First-principles data

- Au2In2BiSb (P-4m2), +3% biaxial strain parallel to (001): PBEsol (remark: doubtful) E_strain 13.93 meV/atom
- ZrTaSi (I4/mmm), [001]–[100] shear strain: +3%: PET-MAD-S 1.6 (machine-learned potential) E_strain 3.972 meV/atom, shear stress σ_s 2.373 GPa
- YNbN2 (P6_3/mmc), +3% biaxial strain parallel to (0001): optB86b-vdW E_strain 32.44 meV/atom, half-trace of the in-plane stress tensor (compression negative) 13.95 GPa
- MgSnO3 (P2_1/m), +3% biaxial strain parallel to (001): MACE-MPA-0+D3(BJ) (machine-learned potential) E_strain 10.64 meV/atom, half-trace of the in-plane stress tensor (compression negative) 4.057 GPa
- Ca2AsPS6 (R3), +0.5% biaxial strain parallel to (0001): LDA E_strain 0.345 meV/atom, half-trace of the in-plane stress tensor (compression negative) 0.479 GPa
- MgBi2O6 (P4_2/mnm), -0.5% biaxial strain parallel to (001): AM05 E_strain 0.522 meV/atom, half-trace of the in-plane stress tensor (compression negative) -1.036 GPa
- wurtzite AlN, uniaxially strained by +1% along [0001]: r2SCAN E_strain 1.128 meV/atom, uniaxial stress (tension positive) 3.496 GPa
- LaPbSbO6 (P312), +1% biaxial strain in the (11-20) plane: PET-MAD-S 1.6 (machine-learned potential) E_strain 1.569 meV/atom, half-trace of the in-plane stress tensor (compression negative) 1.655 GPa
- chalcopyrite AgAlTe2, uniaxially strained by +1.6% along [110]: PBEsol E_strain 1.146 meV/atom, uniaxial stress (tension positive) 0.768 GPa
- tetragonal SrHfO3 (I4/mcm), +4.5% biaxial strain parallel to (100): PET-OMat-S (machine-learned potential) E_strain 51.47 meV/atom, half-trace of the in-plane stress tensor (compression negative) 12.23 GPa
- MgZnO2 (P4/mmm), -0.5% uniaxial strain along [110]: PBEsol+D3(BJ) E_strain 0.238 meV/atom, uniaxial stress (tension positive) -1.692 GPa
- GaAl2P2As (I-4m2), +4.5% biaxial strain in the (001) plane: r2SCAN+D3(BJ) E_strain 33.04 meV/atom, half-trace of the in-plane stress tensor (compression negative) 5.333 GPa
- Rb2TeS2 (Cmc2_1), +1% biaxial strain parallel to (001): r2SCAN E_strain 0.822 meV/atom, half-trace of the in-plane stress tensor (compression negative) 0.391 GPa
- Cs2BaCaZnSe4 (Cm), +2% biaxial strain parallel to (010): BEEF-vdW E_strain 2.621 meV/atom, half-trace of the in-plane stress tensor (compression negative) 0.558 GPa
- stannite Cu2ZnSiTe4, +2.4% (100) biaxial strain, out-of-plane dimension fixed: PBEsol E_strain 11.38 meV/atom, half-trace of the in-plane stress tensor (compression negative) 2.769 GPa
- In2GaAlP4 (Cm), -3.6% biaxial strain in the (100) plane, other dimensions held: PBEsol E_strain 35.96 meV/atom, half-trace of the in-plane stress tensor (compression negative) -7.577 GPa
- K2Na2MgZn3P4 (Fmm2), uniaxially strained by +3% along [100]: PBEsol E_strain 4.267 meV/atom, uniaxial stress (tension positive) 2.088 GPa
- delafossite AgInO2 (R-3m), -0.8% biaxial strain parallel to (11-20): r2SCAN-L E_strain 1.779 meV/atom, half-trace of the in-plane stress tensor (compression negative) -1.988 GPa
- kesterite Cu2ZnSnS4, uniaxially strained by +1% along [001]: PBEsol E_strain 0.322 meV/atom, uniaxial stress (tension positive) 0.538 GPa
- AlB5N6 (P3m1), +0.75% biaxial strain parallel to (0001): PET-OMAD-S (machine-learned potential) E_strain 1.925 meV/atom, half-trace of the in-plane stress tensor (compression negative) 6.125 GPa
- TiSi2-type TiGe2, -2% biaxial strain parallel to (100): PET-OMat-S (machine-learned potential) E_strain 12.05 meV/atom, half-trace of the in-plane stress tensor (compression negative) -6.152 GPa
- Ge3Si2C (P3m1), +1% (10-10) biaxial strain, out-of-plane dimension fixed: HISS E_strain 3.056 meV/atom, half-trace of the in-plane stress tensor (compression negative) 2.677 GPa
- AuC2N3 (Cmcm), -1.2% biaxial strain in the (001) plane: rVV10 E_strain 0.522 meV/atom, half-trace of the in-plane stress tensor (compression negative) -0.512 GPa
- epsilon1-Cu3Ge (Pmmn), +3% biaxial strain parallel to (010): PET-OMAD-S (machine-learned potential) E_strain 11.00 meV/atom, half-trace of the in-plane stress tensor (compression negative) 4.723 GPa
- L12 TiAl3 (Pm-3m), +1.5% shear strain between [110] and [001]: PET-MAD-S 1.6 (machine-learned potential) E_strain 0.808 meV/atom, shear stress σ_s 1.156 GPa
- InGa2Te2Se (Cm), +3% biaxial strain parallel to (001): r2SCAN+D3(BJ) E_strain 8.404 meV/atom, half-trace of the in-plane stress tensor (compression negative) 1.362 GPa
- baddeleyite-type TiO2 (P2_1/c), [100]–[010] shear strain: +4.5%: r2SCAN E_strain 7.581 meV/atom, shear stress σ_s 5.532 GPa
- Ga7N2P2As3 (R3m), +1.5% (0001) biaxial strain, out-of-plane dimension fixed: PET-OMat-S (machine-learned potential) E_strain 4.554 meV/atom, half-trace of the in-plane stress tensor (compression negative) 2.450 GPa
- InAl2N3 (P3m1), uniaxially strained by -1.5% along [0001]: PBEsol E_strain 3.016 meV/atom, uniaxial stress (tension positive) -5.130 GPa
- ZrS3 (P2_1/m), uniaxially strained by +1.5% along [100]: MACE-MPA-0+D3(BJ) (machine-learned potential) E_strain 1.544 meV/atom, uniaxial stress (tension positive) 1.553 GPa
- B2NP (Pmc2_1), +3.6% biaxial strain parallel to (001): LDA E_strain 40.54 meV/atom, half-trace of the in-plane stress tensor (compression negative) 20.04 GPa
- Na2LaO6I (R-3), -1% biaxial strain parallel to (11-20): MACE-MPA-0 (machine-learned potential) E_strain 1.363 meV/atom, half-trace of the in-plane stress tensor (compression negative) -1.555 GPa